Compound, Space group, System, Functional, Remark, Result
monoclinic hafnia, -, "Rh(Hf), in its lowest form at each charge", HSE06, the supercell may bias an open shell's anisotropy; not checked against measurements, "slope of the defect formation energy versus biaxial strain in the (001) plane (tensile positive) for charge state 0 123 meV/%; dE_f/dε (uniaxial stress ∥ [100], tensile ε > 0, q = 0) 8 meV/%"
IGZO (InGaZnO4), #10, "N(O)-Sn(Ga) associate, with its cations ordered, in its lowest form at each charge", DD-r2SCAN, the supercell may bias an open shell's anisotropy; not checked against measurements, "strain derivative of the defect formation energy, dE_f/dε, for biaxial tension in the (001) plane, q = +1, EF at the VBM 8 meV/%; slope of defect formation energy vs. tensile strain, uniaxial stress along [100], charge +1, Fermi level at the valence band edge -3 meV/%"